We ran r2SCAN+rVV10 on AlN(10-10), with one NH2 on each top Al and one H on each top N, after replacing 6.5 NH2 per nm² by Cl (0.93 nm² slab cell) (remark: from a provisional projection) and found that its mean ICOHP for Cl-Al pairs where the added Cl binds to 1 Al is -7.45 eV and its mean Cl-Al bond order (ICOBI) for added Cl bonded to 1 Al is 0.86.